ordered CoSe$_{0.5}$S$_{1.5}$ [#6]
functional: the study of a magnetic slab (r2SCAN)
calculated surface energy gap for the insulating spin direction: 0.44 eV

CuZn$_{2}$GaTe$_{4}$ [#7], (010) slab
functional: DFT-r2SCAN
surface energy σ: 0.24 J/m2

Li2LaGdNb20O32 [P1]
functional: DFT-r2SCAN
ρ$_{calc}$: 6.11 g/cm3
decomposition energy (negative if stable): 92 meV atom⁻¹
atomization energy per atom: 6.70 eV/atom

Y$_{5}$AlTiSi$_{5}$O$_{21}$ [#1]
functional: PBE0
calculated E$_{gap}$: 6.63 eV

ZnAlMoO$_{4}$ [#160]
functional: DFT-r2SCAN
formation energy from the elements: -2.34 eV/atom

Li3LaN2 [I-42d]
functional: DFT-r2SCAN
ρ$_{calc}$: 3.87 g/cm3
decomposition energy (negative if stable): 127 meV atom⁻¹
atomization energy per atom: 3.72 eV/atom

wurtzite LiBr [P63mc]
functional: r2SCAN+rVV10
net magnetization: 0.00 μB per atom

BiRuO$_{5}$ [#1], (001) slab
functional: HSE06, as a correction to r2SCAN+rVV10
HSE06-calculated ionization energy (IE): 7.89 eV
HSE06 electron affinity of the most stable surface: 6.76 eV

MnFe$_{3}$O$_{2}$N$_{3}$ [#156]
functional: DFT-r2SCAN
formation energy from the elements: -0.69 eV/atom

Ti$_{2}$RuAu$_{2}$ [#139]
functional: DFT-r2SCAN
formation energy from the elements: -0.52 eV/atom

Sr$_{6}$MgFe$_{2}$WO$_{14}$ [#5]
functional: r2SCAN+U
mean atomic volume: 12.9 Å^3/atom

KThPt$_{4}$ [#166]
functional: DFT-r2SCAN
remark: with most of the surface rearranged
Wulff shape elongation: 1
particle flatness (Wulff model): 1.4
surface area fraction of the dominant form on the equilibrium crystal shape: 31 %
Wulff-shape surface energy Σγ_hkl A$_{hkl}$/ΣA_hkl: 0.94 J/m2
formation energy at a particle size of 5 nm: -0.629 eV/atom
equilibrium crystal shape (ECS) sphericity Ψ: 0.92

Rb2Pt3SnTe6 [R-3m]
functional: DFT-HSE06
calculated direct band gap: 0.20 eV
calculated band gap in the presence of spin-orbit coupling: 0.25 eV

Sr$_{2}$MnSn$_{2}$O$_{8}$ [#12]
functional: r2SCAN+U
net magnetization: 0.00 μB per atom

Ti6N7 [Cm]
functional: revTPSS
ρ$_{calc}$: 4.92 g/cm3
N(E$_{F}$): 0.27 per eV per atom

CsMnSe2 [C2/c]
functional: DFT-HSE06
calculated E$_{gap}$: 1.09 eV

orthorhombic SrRuO$_{3}$, no spin
functional: DFT-r2SCAN
formation energy from the elements: -1.93 eV/atom

Ca$_{4}$TiN$_{4}$ [#2]
functional: DFT-r2SCAN
modulus of rigidity: 48 GPa
E-modulus: 125 GPa

Mg$_{2}$PdO$_{4}$ [#91]
functional: r2SCAN+rVV10
bulk modulus B: 162 GPa

Zr$_{6}$Pb$_{3}$C$_{4}$ [#187]
functional: DFT-r2SCAN
calculated E$_{gap}$: 0.00 eV

Cs$_{9}$Sc$_{20}$S$_{32}$ [#164]
functional: r2SCAN+rVV10
ρ$_{calc}$: 3.46 g/cm3
decomposition energy (negative if stable): 49 meV atom⁻¹
atomization energy per atom: 5.18 eV/atom
N(E$_{F}$): 0.22 per eV per atom

Na$_{2}$Ca$_{2}$MgCo$_{2}$Si$_{2}$ [#107]
functional: r2SCAN+rVV10
formation energy from the elements: -0.29 eV/atom

MgGaAsSe [#31]
functional: DFT-PBEsol
formation energy from the elements: -0.69 eV/atom

BaTe3O9 [P21/m], (10-1) surface
functional: HSE06, as a correction to r2SCAN
electron affinity χ calculated with HSE06: 2.88 eV
HSE06 ionization potential of the most stable surface: 6.32 eV